{"formula": "C1 N6 Si2 Y2", "sg": "Immm, no. 71", "xc": "r²SCAN", "harmonic mean of the directional hole effective masses [mₑ]": 0.747, "Γ-point frequency of the computational cell's topmost phonon branch [cm^-1]": 2099}
{"formula": "rock-salt CsF", "case": "under biaxial strain of +2.25% in the (001) plane", "xc": "vdW-DF2", "harmonic mean of the directional hole effective masses [mₑ]": 2.041, "E_strain [meV/atom]": 5.540, "average in-plane stress (σxx + σyy)/2 (tensile > 0) [GPa]": 1.267}
{"formula": "F2 H1 Tl1", "sg": "R3̄m, no. 166", "xc": "r²SCAN", "harmonic mean of the directional hole effective masses [mₑ]": 3.219}
{"formula": "Hf2 Pt1 Se6", "sg": "R3̄, no. 148", "xc": "LDA", "harmonic mean of the directional hole effective masses [mₑ]": 0.275}
{"formula": "Ga4 Ge1 O4", "sg": "I4̄, no. 82", "xc": "r2SCAN+D3(BJ)-ATM", "harmonic mean of the directional hole effective masses [mₑ]": 2.257}
{"formula": "N1 O2 Sc1 Zn2", "sg": "Cmc2₁, no. 36", "xc": "r²SCAN", "remark": "doubtful", "harmonic mean of the directional hole effective masses [mₑ]": 1.815}
{"formula": "Cd2 Pb3 S3 Te2", "sg": "R3m, no. 160", "xc": "r²SCAN", "harmonic mean of the directional hole effective masses [mₑ]": 0.511}
{"formula": "H2 I1 K1 S1", "sg": "Pmma, no. 51", "xc": "GGA-PBEsol", "harmonic mean of the directional hole effective masses [mₑ]": 1.065, "polycrystalline shear modulus in the Voigt-Reuss-Hill approximation [GPa]": 3.59, "Young's modulus E in the Hill approximation [GPa]": 9.60, "polycrystalline Poisson's ratio ν (Hill average)": 0.338, "aggregate compressional wave velocity VP [km s⁻¹]": 2.526}
{"formula": "In1 Sc1 Se3", "sg": "P2₁/m, no. 11", "xc": "WC", "harmonic mean of the directional hole effective masses [mₑ]": 0.360}
{"formula": "Na3 P2 Sb1 Sr3", "sg": "P6̄2m, no. 189", "xc": "mBEEF", "harmonic mean of the directional hole effective masses [mₑ]": 0.470}
{"formula": "Ba4 Lu1 O10 Y3", "sg": "Cm, no. 8", "xc": "r2SCAN+D3(BJ)-ATM", "remark": "doubtful", "harmonic mean of the directional hole effective masses [mₑ]": 0.919}
{"formula": "Sc2GaAlN4", "sg": "P4/mmm", "xc": "GGA-PBEsol", "harmonic mean of the directional hole effective masses [mₑ]": 0.261, "polycrystalline shear modulus in the Voigt-Reuss-Hill approximation [GPa]": 160.5, "Young's modulus E in the Hill approximation [GPa]": 386.5, "elastic stiffness c11 [GPa]": 464.2, "elastic stiffness c12 [GPa]": 66.33}
{"formula": "MgPb3Se3Te", "sg": "R3m", "xc": "r²SCAN", "harmonic mean of the directional hole effective masses [mₑ]": 0.568}
{"formula": "Bi3 Br4 S4 Sb1", "sg": "P1, no. 1", "xc": "HSE06+D3(BJ)", "harmonic mean of the directional hole effective masses [mₑ]": 0.872, "polycrystalline shear modulus in the Voigt-Reuss-Hill approximation [GPa]": 16.29, "Young's modulus E in the Hill approximation [GPa]": 40.73, "Γ-point frequency of the computational cell's topmost phonon branch [cm^-1]": 333.4, "energy of mixing ΔE_mix (reference states: SbSBr and BiSBr, both in space group C2/m) [meV/atom]": -4.618, "polycrystalline Poisson's ratio ν (Hill average)": 0.250}
{"formula": "Br6 La1 Rb1 Tl2", "sg": "R3, no. 146", "xc": "EV93", "harmonic mean of the directional hole effective masses [mₑ]": 1.510}
{"formula": "Ge6S5Se", "sg": "C2/m", "xc": "HLE17", "harmonic mean of the directional hole effective masses [mₑ]": 0.095}
{"formula": "I3 K1 Rb2", "sg": "P3̄m1, no. 164", "xc": "HLE16", "harmonic mean of the directional hole effective masses [mₑ]": 2.216}
{"formula": "Lu2 O2 Te1", "sg": "P3̄m1, no. 164", "xc": "r2SCAN+D3(BJ)", "harmonic mean of the directional hole effective masses [mₑ]": 0.362}
{"formula": "C1 K1 N4 Na3 Si1", "sg": "Cm, no. 8", "xc": "GGA-PBEsol", "remark": "doubtful", "harmonic mean of the directional hole effective masses [mₑ]": 4.275}
{"formula": "Al1 Mg2 Nb1 O6", "sg": "Fm3̄m, no. 225", "xc": "mBJ", "remark": "doubtful", "harmonic mean of the directional hole effective masses [mₑ]": 1.528}
{"formula": "AgCd2InSe4", "sg": "I-42m", "xc": "r²SCAN", "harmonic mean of the directional hole effective masses [mₑ]": 0.220}
{"formula": "As1 Sb1 Sc2 Se6", "sg": "Pm, no. 6", "xc": "N12", "harmonic mean of the directional hole effective masses [mₑ]": 0.453}
{"formula": "Ba2 S6 Sn1 Ti1", "sg": "R3̄, no. 148", "xc": "r²SCAN", "remark": "doubtful", "harmonic mean of the directional hole effective masses [mₑ]": 0.530}
{"formula": "Cd4 S2 Se1 Te1", "sg": "I4̄2m, no. 121", "xc": "rSCAN", "harmonic mean of the directional hole effective masses [mₑ]": 0.267}
{"formula": "Al1 Ge1 Te1", "sg": "R3̄m, no. 166", "xc": "HLE16", "harmonic mean of the directional hole effective masses [mₑ]": 0.363}
{"formula": "Ag3 Au1 Te2", "sg": "R32, no. 155", "xc": "GGA-PBEsol", "harmonic mean of the directional hole effective masses [mₑ]": 0.644, "elastic stiffness c11 [GPa]": 81.17, "elastic stiffness c12 [GPa]": 65.21, "elastic stiffness c13 [GPa]": 19.59, "elastic stiffness c33 [GPa]": 77.29}
{"formula": "F6 Fe1 Rh1", "sg": "R3̄, no. 148", "xc": "BLYP", "remark": "doubtful", "harmonic mean of the directional hole effective masses [mₑ]": 4.118}
{"formula": "Cd1 S1 Te4 Zn4", "sg": "I4̄, no. 82", "xc": "LDA", "harmonic mean of the directional hole effective masses [mₑ]": 0.212, "polycrystalline shear modulus in the Voigt-Reuss-Hill approximation [GPa]": 25.21, "Young's modulus E in the Hill approximation [GPa]": 65.97, "elastic stiffness c11 [GPa]": 85.57, "elastic stiffness c12 [GPa]": 40.08}
{"formula": "ordered Cs₀.₂₅Rb₁.₇₅Te", "sg": "Pm, no. 6", "xc": "r²SCAN", "harmonic mean of the directional hole effective masses [mₑ]": 1.611, "Γ-point frequency of the computational cell's topmost phonon branch [cm^-1]": 101.8, "energy of mixing ΔE_mix (reference states: Cs₂Te and Rb₂Te, both in space group Pnma) [meV/atom]": 9.587}
{"formula": "Ca4TaSbN6", "sg": "C2", "xc": "GGA-PBEsol", "harmonic mean of the directional hole effective masses [mₑ]": 0.483, "polycrystalline shear modulus in the Voigt-Reuss-Hill approximation [GPa]": 45.71, "Young's modulus E in the Hill approximation [GPa]": 121.0, "Γ-point frequency of the computational cell's topmost phonon branch [cm^-1]": 755.0, "energy of mixing ΔE_mix (reference states: Ca₂TaN₃ and Ca₂SbN₃, both in space group C2/c) [meV/atom]": 34.29, "polycrystalline Poisson's ratio ν (Hill average)": 0.324}
{"formula": "KNa2AsO4", "sg": "I-42m", "xc": "HSE", "remark": "doubtful", "harmonic mean of the directional hole effective masses [mₑ]": 4.669}
{"formula": "ordered GaP₀.₆Sb₀.₄", "sg": "I4̄m2, no. 119", "xc": "mTASK", "harmonic mean of the directional hole effective masses [mₑ]": 0.170}